DFT results

r²SCAN predicts that a complex of a substitutional Nb impurity at the Hf site and H in an interstitial position (Nb_{Hf}–H_{i}) in monoclinic HfO2 (P2_1/c) (charge-state-specific ground-state geometry) (remark: the supercell may bias an open shell's anisotropy; not checked against measurements) has a lowest principal value of the elastic dipole (positive if it expands the crystal) (charge +1, Fermi level at the valence band top) of -3.8 eV, a middle principal value of the elastic dipole (positive if it expands the crystal) (charge +1, Fermi level at the valence band top) of -1.9 eV and a highest principal value of the elastic dipole (positive if it expands the crystal) (charge +1, Fermi level at the valence band top) of 2.8 eV. ωB97M-V//r²SCAN+rVV10 predicts that the reaction O-Co(EtCp)* + H2O → O-Co(OH)* + EtCpH (co-reactant's ligand exchange; following O-H* + Co(EtCp)2 → O-Co(EtCp)* + EtCpH; the grafted Co is bonded to one O and one OH of the surface) on α-cristobalite SiO2(101) with 4.9 single silanols per nm² (1.63 nm² cell) (remark: r2SCAN+rVV10 missed its lab check on barriers; a spin crossing wasn't calculated; its electronic state is in doubt) has an activation barrier (from the adsorbed state) of 0.89 eV and an overall barrier (largest rise from any state to a later one, desorption included) of 1.25 eV.